First-principles data

According to the study of doping limits (r2SCAN, against HSE06's band edges), Cu2SiO3 (Amm2) has an n-type Fermi-level pinning position below the conduction band edge of 1.31 eV.
According to a search for surface states (r2SCAN), monoclinic Ba₂Ge₃SiO₁₀ (Pc, monoclinic) has a calculated intrusion of empty surface bands into the bulk gap of 0.07 eV, a calculated extent of occupied surface states into the band gap of 0.13 eV and a calculated combined extension of occupied and unoccupied surface states into the gap of 0.20 eV.
According to RPBE, the rhombohedral Hf₂₁TlGeC₁₄Sb₁₃(0001) surface (R3, rhombohedral) (slab: large) has an energy of hydrogen adsorption with the revised Perdew–Burke–Ernzerhof (RPBE) functional of 0.16 eV, an energy of adsorption of OH (GGA-RPBE) of 0.36 eV and a ΔE_H* − ΔE_OH* from RPBE of -0.20 eV.
According to r2SCAN, Ca6Mg20In3H (R-3m) (no spin) has an enthalpy of formation of -0.17 eV per atom.
At the r2SCAN level, rhombohedral PbLa₂O₄ (R3̄m, rhombohedral) shows a bulk modulus B_0 of 112 GPa.
According to r2SCAN, trigonal Ni₈Cu₆Zn (P3̄m1, trigonal) (remark: the magnetic order is undecided) has a maximum local magnetic moment of 0.84 μB, a magnetization of 0.00 T, a Fermi-level spin polarization magnitude of 0.00 % and an energy change from FM to the most stable non-FM ordering of -1 meV per magnetic atom.
According to DD-RSH-CAM, as a correction to r2SCAN+rVV10, the tetragonal LuBiO₄(111) surface (P4/nbm, tetragonal) (remark: a learned potential puts a cut that couldn't be used 0.12 J/m² lower) has a DD-RSH-CAM ionization potential of 8.72 eV and an EA (DD-RSH-CAM) of 5.48 eV.
According to r2SCAN, cubic Li₇CuCl₈ (Fm3̄m, cubic) has a magnetic moment per atom of 0.00 μB/atom.
At the a learned potential, on a structure that the potential relaxed and DFT didn't level, tetragonal CuAg₇In₂₃BAs₁₆Se₁₆ (P4̄2m, tetragonal) shows an equilibrium volume V_0 from ML force field relaxation only (no DFT relaxation) of 26.72 Å³/atom, an E_f (MLIP energy and geometry, not DFT-relaxed) of -0.376 eV per atom and a MLP-predicted formation energy with respect to competing phases for a structure relaxed by the MLP only, without DFT of 48 meV/atom.
At the PBEsol level, the cubic Hf₂ReZn(311) surface (Fm3̄m, cubic) shows a work function Φ of 3.77 eV.
According to DD-r2SCANH with spin-orbit coupling, monoclinic PdIn₂I₈ (C2/m, monoclinic) has a DD-r²SCANH E_g(min. direct) − E_g(fundamental) of 0.25 eV.
According to r2SCAN+rVV10, the orthorhombic CaY₃ZnGaSe₈(021) surface (Pmn2₁, orthorhombic) has a surface energy γ of 0.66 J/m2.
According to r2SCAN, the (10-1) surface of Sr2CdWO6 (P21/c) has a surface energy γ of 1.14 J/m2.
At the r2SCAN+U level, cubic Cu₂NiMn₃O₈ (P4₃32, cubic) shows a calculated band gap E_g of 0.13 eV.
At the r2SCAN+rVV10 level, orthorhombic MgBe₂S₃ (Cmc2₁, orthorhombic) shows a calculated density of 2.30 g/cm³, an E_compound − E_competing phases of 51 meV/atom and a cohesion energy of 4.48 eV per atom.
According to r2SCAN+rVV10, the Zr₂AlN MAX phase(213̄0) surface has a surface energy γ of 2.09 J/m2.
According to r2SCAN, Ta2ReCoAl2 (C2/m) has a maximum local magnetic moment of 1.40 μB, a magnetization of 0.20 T, a Fermi-level spin polarization magnitude of 25 % and an energy change from FM to the most stable non-FM ordering of 10 meV per magnetic atom.
According to r2SCAN+rVV10, hexagonal CsLa₂Y₂Te₅ (P6₃/mmc, hexagonal) has a G of 21 GPa and a Young's modulus E of 55 GPa.
According to r2SCAN, hexagonal Ta₄Sn₂GeC₂ (P6̄m2, hexagonal) has a magnetic moment per atom of 0.00 μB/atom.
At the r2SCAN level, the rhombohedral ordered Ba₀.₅Sr₀.₅O(101̄4) surface (R3̄m, rhombohedral) shows a surface energy γ of 0.48 J/m2.
At the r2SCAN+rVV10 level, cubic Th₄Al₃ (I4̄3d, cubic) shows an enthalpy of formation of -0.12 eV per atom.
According to r2SCAN, the hexagonal ScFe₃Si₂(112̄1) surface (P6/mmm, hexagonal) has a work function Φ of 4.07 eV.
At the HSE06 level, BiCuOTe (P4/nmm) shows a calculated band gap E_g of 0.53 eV. Experimentally, BiCuOTe (P4/nmm) has a band gap of 0.4 eV (approximate value).
According to r2SCAN+D4, orthorhombic Ra₅Hg₃Sb (Cmcm, orthorhombic) has a magnetic moment per atom of 0.00 μB/atom.
At the r2SCAN+rVV10 level, cubic VTc₂Sb (Fm3̄m, cubic) shows a G of 110 GPa and a Young's modulus E of 288 GPa.
At the r2SCAN+rVV10 level, the tetragonal RbInTe₂(110) surface (I4/mcm, tetragonal) (remark: may be polar) shows a surface energy γ of 0.76 J/m2.
According to r2SCAN, the (10-1) surface of Rb2ZnBr4 (P21/m) has a surface energy γ of 0.09 J/m2.
According to r2SCAN+rVV10, rhombohedral Li₃Cd₂₈VSe₃₂ (R3, rhombohedral) has a G of 13 GPa and a Young's modulus E of 36 GPa.
At the r2SCAN+rVV10 level, the (001) surface of SnSe2 (C2/m) shows a surface energy γ of 0.17 J/m2.
According to an estimate of Ce³⁺'s light (r2SCAN+U ΔSCF and a learned potential's force constants, scaled to measurement), tetragonal Sr₃Al₂Hf₂SiO₁₂ (I4₁/acd, tetragonal) has an est. Ce(III) 5d-to-4f transition energy in emission of 2.57 eV.
According to r2SCAN+rVV10, Y2C2Te (C2/m) has a G of 43 GPa and a Young's modulus E of 109 GPa.
According to r2SCAN, the orthorhombic Sc₂GeO₅(102) surface (Pnma, orthorhombic) has a surface energy γ of 1.03 J/m2.